DFT results

DFT-r2SCAN predicts that Cd2Be4SOTe4 [C2] has a mean distance from the Be site to its first shell of neighbours of 2.267 Å.